Computed values

1. Hf2Te (P4/nmm, No. 129): rev-vdW-DF2 energy of formation -0.49 eV/atom
2. Y2Se3 (Fddd): r2SCAN energy of formation -2.20 eV/atom
3. AgCuO2 (C2/m, No. 12): r2SCAN energy of formation -0.48 eV/atom
4. TaGeAs (C2/m): r2SCAN energy of formation -0.29 eV/atom
5. CdGa2Se4 (R3): r2SCAN+rVV10 energy of formation -0.70 eV/atom
6. BaCoN (P4/mmm): r2SCAN energy of formation -0.53 eV/atom
7. CdSe2O5 (P21/c, No. 14): r2SCAN+rVV10 energy of formation -0.96 eV/atom; vs expt.: CdSe2O5 (phase not stated): formation enthalpy = -827.7 kJ/mol (298 K, approximate, derived from dissolution enthalpy, acid solution calorimetry)
8. Sr9C28O6 (P312): r2SCAN+rVV10 energy of formation -0.83 eV/atom